* Nb4Si3GeS4 (space group I-42m, tetragonal), on the lattice of Nb4Si3GeSe4: r2SCAN+D3(BJ) nearest-neighbor distance averaged over all atoms 2.556 Å, average nearest-neighbor distance at the 4-coordinate S site 2.648 Å
* TaZrCN (space group P6_3mc, hexagonal), on the lattice of TaNbCN: r2SCAN nearest-neighbor distance averaged over all atoms 2.186 Å, average nearest-neighbor distance at the 6-coordinate Zr site 2.283 Å
* cesium sodium palladium hydride CsNaPdH2 (space group I4mm, tetragonal), +1.5% biaxial strain in the (001) plane, other dimensions held: r2SCAN nearest-neighbor distance averaged over all atoms 2.173 Å, shortest H–neighbor distance in the first coordination shell 1.661 Å, longest H–neighbour distance in the first coordination sphere 1.686 Å
* rhombohedral Ba2BiSbO6, on the lattice of Sr2BiSbO6: HSE06 nearest-neighbor distance averaged over all atoms 2.142 Å, average nearest-neighbor distance at the 6-coordinate Ba site 2.795 Å
* hexagonal ZnTe (space group P6_3mc, hexagonal), +1.12% shear strain between [1-100] and [11-20]: r2SCAN nearest-neighbor distance averaged over all atoms 2.643 Å, shortest Te–neighbor distance in the first coordination shell 2.643 Å, longest Te–neighbour distance in the first coordination sphere 2.651 Å
* TaVTi4Ga2 (space group I4/mmm), +2% biaxial strain in the (001) plane, other dimensions held: r2SCAN nearest-neighbor distance averaged over all atoms 2.803 Å, shortest Ga–neighbor distance in the first coordination shell 2.803 Å, longest Ga–neighbour distance in the first coordination sphere 3.050 Å
* 3C-SiC (space group F-43m, cubic), +2.25% shear strain between [110] and [001]: r2SCAN nearest-neighbor distance averaged over all atoms 1.873 Å, shortest C–neighbor distance in the first coordination shell 1.873 Å, longest C–neighbour distance in the first coordination sphere 1.899 Å
* magnesium niobium oxide MgNb2O6 (space group C2/m, monoclinic), on the lattice of MgV2O6: PBEsol nearest-neighbor distance averaged over all atoms 1.836 Å, average nearest-neighbor distance at the 5-coordinate Nb site 1.930 Å
* TaIr (space group Cmmm), on the lattice of VIr: PBEsol nearest-neighbor distance averaged over all atoms 2.545 Å, average nearest-neighbor distance at the 11-coordinate Ta site 2.640 Å
* intermetallic WPt2Ni (space group I4/mmm, tetragonal), on the lattice of TaPt2Ni: r2SCAN nearest-neighbor distance averaged over all atoms 2.725 Å, average nearest-neighbor distance at the 12-coordinate W site 2.736 Å
* LuScB2O6 (space group R-3, rhombohedral), on the lattice of LuAlB2O6: r2SCAN nearest-neighbor distance averaged over all atoms 1.500 Å, average nearest-neighbor distance at the 6-coordinate Sc site 2.032 Å
* barium palladium rhodium germanide BaPdRhGe2 (space group I-4m2, tetragonal), on the lattice of BaCoRhGe2: r2SCAN nearest-neighbor distance averaged over all atoms 2.631 Å, average nearest-neighbor distance at the 4-coordinate Pd site 2.446 Å
* VTl2F4 (space group I4/mmm), +2.4% biaxial strain in the (001) plane, other dimensions held: r2SCAN nearest-neighbor distance averaged over all atoms 2.305 Å, shortest V–neighbor distance in the first coordination shell 2.063 Å, longest V–neighbour distance in the first coordination sphere 2.116 Å
* ordered BaS0.5Te0.5 (space group R-3m, rhombohedral), on the lattice of Pb2STe: PBEsol nearest-neighbor distance averaged over all atoms 3.033 Å, average nearest-neighbor distance at the 6-coordinate Ba site 3.087 Å
* SrSnS3 (space group Pnma), on the lattice of CaSnS3: r2SCAN nearest-neighbor distance averaged over all atoms 2.596 Å, average nearest-neighbor distance at the 6-coordinate Sr site 2.971 Å
* cobalt silicide CoSi (space group Pnma, orthorhombic), +1% uniaxial strain along [010], other dimensions held: r2SCAN nearest-neighbor distance averaged over all atoms 2.270 Å, shortest Co–neighbor distance in the first coordination shell 2.270 Å, longest Co–neighbour distance in the first coordination sphere 2.359 Å